Computed values

## Sn4C2O12P2 (#14)
r2SCAN meta-GGA results
magnetization M: 0.00 μ_B/atom

## TlCuSO5H (#11)
r2SCAN+U+rVV10 results
calculated E_g (direct): 2.41 eV

## Ga4GeSb2Se (#121), start: r²SCAN
GW (G0W0 from r2SCAN) results
calculated electronic band gap: 0.83 eV

## AlV4C3 MAX phase (#194)
r2SCAN meta-GGA results
crystallographic density D_x: 5.33 g/cc
decomposition energy (negative if stable): 13 meV per atom
cohesive energy (E_coh): 6.24 eV per atom
electronic DOS g(E_F): 0.39 per eV per atom
experimental value: density = 5.16 g/cm³ (theoretical density from lattice parameters)

## IrNi4 (121) surface (#87)
r2SCAN meta-GGA results
H2O adsorption energy ΔE_ads in the molecular state from r2SCAN: -0.51 eV

## Al2NiY (#63)
r2SCAN meta-GGA results
compression modulus: 97 GPa

## chalcopyrite copper gallium sulfide (110) surface (#122), against: ZnS
HSE06, as a correction to r2SCAN+rVV10 results
HSE06 ionization potential: 6.02 eV
HSE06 electron affinity: 3.69 eV

## LaIr2 (Fd-3m), (331) surface
r2SCAN meta-GGA results
E_surf: 1.74 J/m2